Calculated properties

Q: What does PBEsol give for monoclinic Mo1 Nb1 (P21/m, No. 11)?
A: The mean bond length between the Nb site and its 14 nearest neighbours is 2.953 Å.